GaN(0001), with three Cl for every four top Ga atoms, reaction Ga(tfac)* + Cl* + Htfac(g) → Ga(tfac)2* + HCl(g) (tfac = trifluoroacetylacetonate) at a top Ga atom (originally bonded to 3 N and 2 Cl), 1.05 nm² cell by ωB97M-V//r2SCAN+rVV10 (remark: not checked against measurements; a state may be metastable; crowded by its periodic images; the polar slab has an unscreened field) → reaction energy of the ligand's uptake 2.91 eV
CaF2(111), reaction Ca* + F* + HNMe2(g) → Ca(NMe2)* + HF(g) at a top Ca atom (originally bonded to 7 F), 1.52 nm² cell by RPBE//r2SCAN+rVV10 (remark: not checked against measurements) → reaction energy of the ligand's uptake 2.67 eV